Simulation summary

Within DFT-PBEsol, PbZnSSe (space group P3m1) is found to have a density of 5.795 g/cm³, a mean distance to the nearest neighbour of 2.485 Å, a lattice constant a of 4.026 Å, a lattice constant c of 7.829 Å and a mean distance from the Zn site to its 4 nearest neighbours of 2.426 Å.
Within DFT-PBE, GeZr2O6 (space group C222) is found to have a density of 2.857 g/cm³, a mean distance to the nearest neighbour of 1.849 Å, a lattice constant a of 6.099 Å, a lattice constant b of 10.18 Å, a lattice constant c of 6.575 Å and a mean distance from the Zr site to its 4 nearest neighbours of 1.962 Å.
Within DFT (r2SCAN), HfZrGe2O8 (space group C222, orthorhombic) is found to have a density of 6.103 g/cm³, a mean distance to the nearest neighbour of 1.925 Å, a lattice constant a of 5.400 Å, a lattice constant b of 10.13 Å, a lattice constant c of 5.401 Å and a mean distance from the Ge site to its 6 nearest neighbours of 1.923 Å.
Hf3Ti2Si3 (hafnium titanium silicide) (space group P63/mcm, hexagonal) was studied in DFT (r2SCAN), where its density equals 8.782 g/cm³, its mean distance to the nearest neighbour equals 2.669 Å, its lattice constant a equals 7.708 Å, its lattice constant c equals 5.259 Å and its mean distance from the Hf site to its 15 nearest neighbours equals 3.096 Å.
Within rev-vdW-DF2, MgCdGe2O4 (space group P4mm, tetragonal) is found to have a density of 4.794 g/cm³, a mean distance to the nearest neighbour of 2.063 Å, a lattice constant a of 3.778 Å, a lattice constant c of 8.398 Å and a mean distance from the Ge site to its 4 nearest neighbours of 2.081 Å.
Within DFT (r2SCAN), Be2ZnBr6 (space group C222) is found to have a density of 3.041 g/cm³, a mean distance to the nearest neighbour of 2.216 Å, a lattice constant a of 6.917 Å, a lattice constant b of 11.49 Å, a lattice constant c of 7.733 Å and a mean distance from the Br site to its first shell of neighbours of 2.197 Å.
Within rev-vdW-DF2, Ge2Al2O5 (space group P-3m1, trigonal) is found to have a density of 4.625 g/cm³, a mean distance to the nearest neighbour of 2.067 Å, a lattice constant a of 2.983 Å, a lattice constant c of 13.01 Å and a mean distance from the Al site to its 3 nearest neighbours of 1.840 Å.
TiW intermetallic (space group Pm-3m, cubic) (-0.5% (001) biaxial strain) was studied in DFT-PBEsol, where its density equals 12.46 g/cm³, its mean distance to the nearest neighbour equals 2.717 Å, its shortest distance from W to its first shell of neighbours equals 2.717 Å, its longest distance from W to its first shell of neighbours equals 2.717 Å and its strain normal to the (001) plane equals 0.690 %.
Pt2CuAu intermetallic (space group Fm-3m, cubic) was studied in DFT-PBEsol, where its density equals 18.27 g/cm³, its mean distance to the nearest neighbour equals 2.678 Å, its lattice constant a equals 6.184 Å and its mean distance from the Au site to its 8 nearest neighbours equals 2.678 Å.
Within r2SCAN+D3(BJ), ScIn2Bi2As (scandium indium bismuth arsenide) (space group P-6m2, hexagonal) is found to have a density of 6.068 g/cm³, a mean distance to the nearest neighbour of 2.737 Å, a lattice constant a of 4.658 Å, a lattice constant c of 11.18 Å and a mean distance from the Bi site to its 4 nearest neighbours of 3.064 Å.
Within DFT-PBE, Ga2PSb (space group P3m1, trigonal) is found to have a density of 4.802 g/cm³, a mean distance to the nearest neighbour of 2.470 Å, a lattice constant a of 4.131 Å, a lattice constant c of 6.836 Å and a mean distance from the Ga site to its 4 nearest neighbours of 2.545 Å.
Within DFT (r2SCAN), PbAl2ZrO6 (lead aluminum zirconium oxide) (space group I-42m, tetragonal) is found to have a density of 7.196 g/cm³, a mean distance to the nearest neighbour of 1.995 Å, a lattice constant a of 5.229 Å, a lattice constant c of 7.567 Å and a mean distance from the Zr site to its 4 nearest neighbours of 2.131 Å.
MnFePtCo (space group P4mm) was studied in DFT-PBEsol, where its density equals 11.95 g/cm³, its mean distance to the nearest neighbour equals 2.496 Å, its lattice constant a equals 2.832 Å, its lattice constant c equals 6.324 Å and its mean distance from the Co site to its 12 nearest neighbours equals 2.580 Å.
Within DFT-PBE, In2NP (space group R3m, rhombohedral) is found to have a density of 5.428 g/cm³, a mean distance to the nearest neighbour of 2.296 Å, a lattice constant a of 3.878 Å, a lattice constant c of 19.35 Å and a mean distance from the In site to its first shell of neighbours of 2.287 Å.
A15 Mo3Ga was studied in DFT-PBEsol, where its density equals 9.996 g/cm³, its mean distance to the nearest neighbour equals 2.530 Å, its lattice constant a equals 4.916 Å and its mean distance from the Mo site to its 14 nearest neighbours equals 2.856 Å. In the lab, it shows a = 4.944 Å (A15).
ZrSiC2 (space group Pm, monoclinic) was studied in DFT-PBEsol, where its density equals 5.048 g/cm³, its mean distance to the nearest neighbour equals 1.995 Å, its lattice constant a equals 5.531 Å, its lattice constant b equals 3.212 Å, its lattice constant c equals 13.29 Å and its β of the conventional cell equals 93.09 °.